Calculated properties

1. amorphous InGaZnO₄ generated with a cooling rate of 270 K/ps, O atom (bonded to 2 In and 1 Zn; 3.80 Å from the defect) at an O vacancy holding one H (charge +1; as H on metal; the missing O was bonded to 1 Ga and 3 Zn; nearest metals Ga at 1.8 Å, Zn at 2.1 Å, Zn at 2.3 Å, Zn at 2.8 Å and Zn at 2.9 Å): LAK on r²SCAN geometries (remark: such values missed their lab check; a learned potential made the glass) quadrupole coupling C_Q of ¹⁷O 4.73 MHz